DFT (PBEsol) run on Na2HfI6 in R-3 finished: hole effective mass (harmonic mean over directions) = 0.611 m_0
HISS run on BiCdCaK2Sb in I212121, #24 (remark: doubtful) finished: hole effective mass (harmonic mean over directions) = 0.312 m_0
TM run on TiSn3C4 (titanium tin carbide) in P3m1, #156 finished: hole effective mass (harmonic mean over directions) = 0.447 m_0
PBEsol+D3(BJ)+SOC run on Sr3PCl3 in Pm-3m, #221 finished: hole effective mass (harmonic mean over directions) = 0.418 m_0
DFT (r2SCAN) run on NaTlZnS2 (sodium thallium zinc sulfide) in C2/m, #12 finished: hole effective mass (harmonic mean over directions) = 0.484 m_0
DFT (r2SCAN) run on CdHg2ZnTe4 in P-4m2 finished: hole effective mass (harmonic mean over directions) = 0.083 m_0
TM run on YAgPb2S4 (yttrium silver lead sulfide) in P2/m, #10 (remark: doubtful) finished: hole effective mass (harmonic mean over directions) = 0.420 m_0
DFT (PBEsol) run on Mg2SrBr6 (magnesium strontium bromide) in P-62m, #189 finished: hole effective mass (harmonic mean over directions) = 0.697 m_0
DFT (PBEsol) run on CaMoS4 (calcium molybdenum sulfide) in I41/a, #88 finished: hole effective mass (harmonic mean over directions) = 1.057 m_0, Hill shear modulus = 12.52 GPa, VRH Young's modulus = 34.21 GPa, elastic constant C11 = 68.34 GPa, elastic constant C12 = 34.77 GPa
r2SCAN+D3(BJ)-ATM run on MgHg2ZnSe4 (magnesium mercury zinc selenide) in R3m, #160 finished: hole effective mass (harmonic mean over directions) = 0.149 m_0
M11-L run on HgZn2Te3 (mercury zinc telluride) in P3m1, #156 finished: hole effective mass (harmonic mean over directions) = 0.336 m_0
r2SCAN+D3(BJ) run on GaInSSe in R3m, #160 finished: hole effective mass (harmonic mean over directions) = 0.331 m_0
N12-SX run on CdMn2TiO6 in R3 (remark: doubtful) finished: hole effective mass (harmonic mean over directions) = 1.525 m_0
WC run on InBi2AsTa4O16 in P1, #1 finished: hole effective mass (harmonic mean over directions) = 3.394 m_0
DFT (PBEsol) run on La2Ba2O2S3 in C2/m, #12 (remark: doubtful: it relaxed to a cell whose proportions differ from the given one's by over 8%) finished: hole effective mass (harmonic mean over directions) = 1.997 m_0, Hill shear modulus = 22.07 GPa, VRH Young's modulus = 56.52 GPa, isotropic Poisson ratio (VRH) = 0.281, longitudinal sound velocity vl (polycrystalline) = 3.806 km/s
DFT (PBEsol) run on BaCaF2Br2 in P4mm finished: hole effective mass (harmonic mean over directions) = 1.068 m_0, Hill shear modulus = 19.87 GPa, VRH Young's modulus = 51.61 GPa, elastic constant C11 = 76.52 GPa, elastic constant C12 = 28.99 GPa
WC run on LiTaOsGe (lithium tantalum osmium germanide) in F-43m, #216 finished: hole effective mass (harmonic mean over directions) = 0.481 m_0
DFT (PBEsol) run on Zn2Cd2SeTe3 in P-4m2, #115 finished: hole effective mass (harmonic mean over directions) = 0.152 m_0, Hill shear modulus = 17.85 GPa, VRH Young's modulus = 47.67 GPa, elastic constant C11 = 77.09 GPa, elastic constant C12 = 26.58 GPa
DFT (r2SCAN) run on Ga5NAs4 in I-4m2, #119 finished: hole effective mass (harmonic mean over directions) = 0.093 m_0
EV93 run on InSbGeS4 in R3m, #160 finished: hole effective mass (harmonic mean over directions) = 0.984 m_0
DFT (PBEsol) run on Rb2SnH6 (rubidium tin hydride) in Fm-3m, #225 finished: hole effective mass (harmonic mean over directions) = 0.906 m_0, Hill shear modulus = 7.96 GPa, VRH Young's modulus = 20.26 GPa, elastic constant C11 = 24.20 GPa, elastic constant C12 = 10.23 GPa
vdW-DF2 run on Ba2OsBiO6 in R-3 (remark: not the ground state) finished: hole effective mass (harmonic mean over directions) = 2.398 m_0, largest on-site spin moment = 1.880 Bohr magnetons
DFT (PBEsol) run on CaSr2Sb2 (calcium strontium antimonide) in P-3m1, #164 finished: hole effective mass (harmonic mean over directions) = 0.264 m_0, Hill shear modulus = 14.50 GPa, VRH Young's modulus = 38.06 GPa, elastic constant C11 = 54.56 GPa, elastic constant C12 = 30.76 GPa
DFT-LDA run on Ba3CaSe4 in P4/mmm finished: hole effective mass (harmonic mean over directions) = 0.457 m_0